Within r2SCAN, Sc2Zr5O13 [R3] (remark: signs depend on the cell's orientation) is found to have a piezoelectric constant e11 of 0.04 C/m2, a piezoelectric constant e14 of 0.07 C/m2, a piezoelectric constant e15 of 0.07 C/m2, a piezoelectric constant e22 of -0.01 C/m2, a piezoelectric constant e31 of 0.22 C/m2 and a piezoelectric constant e33 of 0.73 C/m2.
Within r2SCAN, Pb3ZrTi2O9 [No. 8] (remark: signs depend on the cell's orientation) is found to have a piezoelectric constant e31 of -3.67 C/m2, a piezoelectric constant e32 of -1.44 C/m2, a piezoelectric constant e33 of 3.26 C/m2 and a piezoelectric constant e35 of -6.25 C/m2.
Within r2SCAN+U and HSE06, BiCrSnO6 [No. 102] (remark: signs depend on the cell's orientation) is found to have a piezoelectric constant e15 of 0.04 C/m2, a piezoelectric constant e31 of 0.07 C/m2 and a piezoelectric constant e33 of -0.08 C/m2.
Within r2SCAN+U and HSE06, MnFe(PO4)2 [Pmn21] (remark: signs depend on the cell's orientation) is found to have a piezoelectric constant e15 of 0.03 C/m2, a piezoelectric constant e24 of 0.02 C/m2, a piezoelectric constant e31 of 0.76 C/m2, a piezoelectric constant e32 of 0.60 C/m2 and a piezoelectric constant e33 of 0.44 C/m2.
Within r2SCAN+rVV10 and r2SCAN, NH4In(C2O4)2·2H2O [No. 180] (remark: signs depend on the cell's orientation) is found to have a piezoelectric constant e14 of 0.04 C/m2.
Within r2SCAN+U and HSE06, Mg2Co3O8 [P63mc] (remark: signs depend on the cell's orientation) is found to have a piezoelectric constant e15 of 0.22 C/m2, a piezoelectric constant e31 of 0.23 C/m2 and a piezoelectric constant e33 of -0.11 C/m2.
GaAl3N4 [Cm] was studied in r2SCAN (remark: signs depend on the cell's orientation), where its piezoelectric constant e31 equals 0.64 C/m2, its piezoelectric constant e32 equals -0.29 C/m2, its piezoelectric constant e33 equals -0.28 C/m2 and its piezoelectric constant e35 equals 0.19 C/m2.
Within r2SCAN+U and PBEsol+U, La5Mo4O16 [No. 1] (remark: signs depend on the cell's orientation) is found to have a piezoelectric constant e11 of 0.12 C/m2, a piezoelectric constant e12 of -0.02 C/m2, a piezoelectric constant e13 of -0.06 C/m2, a piezoelectric constant e14 of -0.05 C/m2, a piezoelectric constant e15 of -0.26 C/m2 and a piezoelectric constant e16 of 0.04 C/m2.
When GaN (P63mc) is measured, the piezoelectric coefficient e15 is -0.3 C/m² (electromechanical coefficients), the piezoelectric coefficient e31 is -0.36 C/m² (electromechanical coefficients) and the piezoelectric coefficient e33 is 1 C/m² (electromechanical coefficients). Within r2SCAN, wurtzite GaN [P63mc] (remark: signs depend on the cell's orientation) is found to have a piezoelectric constant e15 of -0.29 C/m2, a piezoelectric constant e31 of -0.42 C/m2 and a piezoelectric constant e33 of 0.75 C/m2.
CdBeSe2 [No. 122] was studied in r2SCAN (remark: signs depend on the cell's orientation), where its piezoelectric constant e14 equals 0.09 C/m2 and its piezoelectric constant e36 equals 0.05 C/m2.
AgMg2InSe4 [No. 8] was studied in r2SCAN+rVV10 and r2SCAN (remark: signs depend on the cell's orientation), where its piezoelectric constant e31 equals 0.38 C/m2, its piezoelectric constant e32 equals 0.04 C/m2, its piezoelectric constant e33 equals -0.01 C/m2 and its piezoelectric constant e35 equals 0.06 C/m2.
Within r2SCAN, SmBS3 [No. 33] (remark: signs depend on the cell's orientation) is found to have a piezoelectric constant e15 of -0.34 C/m2, a piezoelectric constant e24 of -0.08 C/m2, a piezoelectric constant e31 of -0.18 C/m2, a piezoelectric constant e32 of -0.18 C/m2 and a piezoelectric constant e33 of -0.02 C/m2.
Within r2SCAN, CuAlTeSe [No. 9] (remark: signs depend on the cell's orientation) is found to have a piezoelectric constant e31 of 0.02 C/m2, a piezoelectric constant e32 of -0.01 C/m2, a piezoelectric constant e33 of 0.00 C/m2 and a piezoelectric constant e35 of 0.00 C/m2.
Within r2SCAN and PBEsol+U, Zn4MnSe5 [No. 8] (remark: signs depend on the cell's orientation) is found to have a piezoelectric constant e31 of 0.00 C/m2, a piezoelectric constant e32 of 0.00 C/m2, a piezoelectric constant e33 of 0.01 C/m2 and a piezoelectric constant e35 of -0.02 C/m2.
Within r2SCAN+U and HSE06, ZnMnSn2O6 [No. 146] (remark: signs depend on the cell's orientation) is found to have a piezoelectric constant e11 of 0.06 C/m2, a piezoelectric constant e14 of 0.09 C/m2, a piezoelectric constant e15 of 0.16 C/m2, a piezoelectric constant e22 of 0.06 C/m2, a piezoelectric constant e31 of 0.41 C/m2 and a piezoelectric constant e33 of 0.57 C/m2.
ZnIn2Se2S2 [No. 5] was studied in r2SCAN+rVV10 and r2SCAN (remark: signs depend on the cell's orientation), where its piezoelectric constant e34 equals 0.18 C/m2 and its piezoelectric constant e36 equals -0.07 C/m2.
Within r2SCAN+U and HSE06, YWO4 [No. 5] (remark: signs depend on the cell's orientation) is found to have a piezoelectric constant e14 of -0.87 C/m2, a piezoelectric constant e16 of 0.56 C/m2, a piezoelectric constant e21 of 0.66 C/m2, a piezoelectric constant e22 of 0.29 C/m2, a piezoelectric constant e23 of -0.09 C/m2 and a piezoelectric constant e25 of 0.04 C/m2.
Within r2SCAN, HfRhBi [F-43m] (remark: signs depend on the cell's orientation) is found to have a piezoelectric constant e14 of -0.38 C/m2.
AgZn2GaS4 [No. 121] was studied in r2SCAN (remark: signs depend on the cell's orientation), where its piezoelectric constant e14 equals -0.17 C/m2 and its piezoelectric constant e36 equals -0.09 C/m2.
Within r2SCAN+rVV10 and r2SCAN, InGaSe3 [Cmc21] (remark: signs depend on the cell's orientation) is found to have a piezoelectric constant e15 of 0.11 C/m2, a piezoelectric constant e24 of 0.05 C/m2, a piezoelectric constant e31 of 0.01 C/m2, a piezoelectric constant e32 of 0.01 C/m2 and a piezoelectric constant e33 of -0.18 C/m2.
Bi3InTe6 [No. 160] was studied in r2SCAN+rVV10 and r2SCAN (remark: signs depend on the cell's orientation), where its piezoelectric constant e15 equals -1.92 C/m2, its piezoelectric constant e22 equals 2.17 C/m2, its piezoelectric constant e31 equals -0.21 C/m2 and its piezoelectric constant e33 equals -0.23 C/m2.
SrSi7P10 [No. 1] was studied in r2SCAN (remark: signs depend on the cell's orientation), where its piezoelectric constant e31 equals 0.11 C/m2, its piezoelectric constant e32 equals 0.14 C/m2, its piezoelectric constant e33 equals -0.36 C/m2, its piezoelectric constant e34 equals -0.12 C/m2, its piezoelectric constant e35 equals -0.04 C/m2 and its piezoelectric constant e36 equals -0.16 C/m2.
Ag4HgSi2S7 [No. 9] was studied in r2SCAN (remark: signs depend on the cell's orientation), where its piezoelectric constant e11 equals -0.04 C/m2, its piezoelectric constant e12 equals -0.21 C/m2, its piezoelectric constant e13 equals 0.16 C/m2, its piezoelectric constant e15 equals 0.18 C/m2, its piezoelectric constant e24 equals -0.26 C/m2 and its piezoelectric constant e26 equals -0.37 C/m2.
Within r2SCAN+rVV10 and r2SCAN, Cu2CrS4 [P-42m] (remark: signs depend on the cell's orientation) is found to have a piezoelectric constant e14 of 0.07 C/m2 and a piezoelectric constant e36 of 0.14 C/m2.
Within r2SCAN, FeP4 [No. 20] (remark: signs depend on the cell's orientation) is found to have a piezoelectric constant e14 of -0.14 C/m2, a piezoelectric constant e25 of -0.34 C/m2 and a piezoelectric constant e36 of 0.17 C/m2.
Within r2SCAN+U and HSE06, ZrTiMoO6 [Pc] (remark: signs depend on the cell's orientation) is found to have a piezoelectric constant e11 of -0.63 C/m2, a piezoelectric constant e12 of -0.67 C/m2, a piezoelectric constant e13 of -0.62 C/m2, a piezoelectric constant e15 of -0.03 C/m2, a piezoelectric constant e24 of 0.02 C/m2 and a piezoelectric constant e26 of -1.06 C/m2.
Within r2SCAN, LiIO3 [No. 33] (remark: signs depend on the cell's orientation) is found to have a piezoelectric constant e15 of 0.71 C/m2, a piezoelectric constant e24 of 0.79 C/m2, a piezoelectric constant e31 of 0.54 C/m2, a piezoelectric constant e32 of 0.45 C/m2 and a piezoelectric constant e33 of 0.70 C/m2.
Within r2SCAN+rVV10 and r2SCAN, Ba2BiAlSe5 [No. 36] (remark: signs depend on the cell's orientation) is found to have a piezoelectric constant e15 of 0.26 C/m2, a piezoelectric constant e24 of 0.00 C/m2, a piezoelectric constant e31 of 0.06 C/m2, a piezoelectric constant e32 of 0.33 C/m2 and a piezoelectric constant e33 of -0.12 C/m2.
Within r2SCAN, LiZnSb [No. 216] (remark: signs depend on the cell's orientation) is found to have a piezoelectric constant e14 of 0.70 C/m2.
Experiment gives LiNbO3 (R3c) a piezoelectric coefficient e15 of 3.7 C/m² (single crystal), a piezoelectric coefficient e31 of 0.23 C/m² (single crystal) and a piezoelectric coefficient e33 of 1.77 C/m² (single crystal, 299 K). ferroelectric LiNbO3 was studied in r2SCAN (remark: signs depend on the cell's orientation), where its piezoelectric constant e15 equals 3.73 C/m2, its piezoelectric constant e22 equals 2.47 C/m2, its piezoelectric constant e31 equals 0.42 C/m2 and its piezoelectric constant e33 equals 1.72 C/m2.
Bi2MgSnO6 [No. 146] was studied in r2SCAN (remark: signs depend on the cell's orientation), where its piezoelectric constant e11 equals -0.02 C/m2, its piezoelectric constant e14 equals 0.25 C/m2, its piezoelectric constant e15 equals 2.59 C/m2, its piezoelectric constant e22 equals 1.71 C/m2, its piezoelectric constant e31 equals 2.49 C/m2 and its piezoelectric constant e33 equals 2.50 C/m2.
Ga2Te3 [No. 9] was studied in r2SCAN+rVV10 and r2SCAN (remark: signs depend on the cell's orientation), where its piezoelectric constant e11 equals -0.16 C/m2, its piezoelectric constant e12 equals 0.06 C/m2, its piezoelectric constant e13 equals -0.01 C/m2, its piezoelectric constant e15 equals -0.06 C/m2, its piezoelectric constant e24 equals 0.07 C/m2 and its piezoelectric constant e26 equals 0.02 C/m2.